| compound | space group | theory | result |
|---|---|---|---|
| pyrochlore La2Hf2O7 | Fd-3m, #227 | r2SCAN meta-GGA | nearest-neighbour bond length d(Hf–O) 2.09 Å; nearest-neighbour bond length d(La–O) 2.33 Å |
| rhombohedral Ba2Ni2Ga | R-3m, #166 | r²SCAN+rVV10 | nearest-neighbour bond length d(Ni–Ga) 2.45 Å; nearest-neighbour bond length d(Ba–Ni) 2.94 Å |
| monoclinic Ti8C2N3 | C2/m, #12 | r2SCAN meta-GGA | nearest-neighbour bond length d(Ti–N) 2.07 Å; nearest-neighbour bond length d(Ti–C) 2.09 Å |
| cristobalite-like GeSe2 | I-42d, #122 | r²SCAN+rVV10 | nearest-neighbour bond length d(Ge–Se) 2.37 Å |
| monoclinic PdPtTe | C2/m, #12 | r²SCAN+rVV10 | closest Pd–Pd contact distance 2.64 Å; nearest-neighbour bond length d(Pt–Te) 2.65 Å |
| Rh2AsTe | P4mm | r²SCAN+rVV10 | nearest-neighbour bond length d(Rh–As) 2.40 Å; nearest-neighbour bond length d(Rh–Te) 2.58 Å |
| La2Rh | P-3m1 | r²SCAN+rVV10 | nearest-neighbour bond length d(La–Rh) 2.85 Å |
| MgV6O15 | Cm | r²SCAN+U | nearest-neighbour bond length d(V–O) 1.56 Å; nearest-neighbour bond length d(Mg–O) 1.97 Å |
| tetragonal ordered PbZr0.5Ti0.5O3 | I4mm, #107 | r2SCAN meta-GGA | nearest-neighbour bond length d(Ti–O) 1.81 Å; nearest-neighbour bond length d(Zr–O) 1.93 Å; nearest-neighbour bond length d(Pb–O) 2.53 Å |
| orthorhombic Sc5As4Te | Immm, #71 | r2SCAN meta-GGA | nearest-neighbour bond length d(Sc–As) 2.65 Å; nearest-neighbour bond length d(Sc–Te) 2.79 Å |
| Ba2TeI2 | P-3m1 | r²SCAN+rVV10 | nearest-neighbour bond length d(Ba–I) 3.43 Å; nearest-neighbour bond length d(Ba–Te) 3.54 Å |
| α-TeO2 | P41212 | r2SCAN meta-GGA | nearest-neighbour bond length d(Te–O) 1.88 Å |
| Sc3Cu2Al | P4/mmm | r2SCAN meta-GGA | nearest-neighbour bond length d(Sc–Cu) 2.77 Å; nearest-neighbour bond length d(Sc–Al) 2.93 Å |
| wurtzite InAs | P63mc | r²SCAN+rVV10 | nearest-neighbour bond length d(In–As) 2.63 Å |
| cubic PdP3 | Im-3, #204 | r2SCAN meta-GGA | closest P–P contact distance 2.20 Å; nearest-neighbour bond length d(Pd–P) 2.44 Å |
| orthorhombic Ag2BiSbS4 | Imma, #74 | r2SCAN meta-GGA | nearest-neighbour bond length d(Ag–S) 2.76 Å; nearest-neighbour bond length d(Sb–S) 2.78 Å; nearest-neighbour bond length d(Bi–S) 2.83 Å |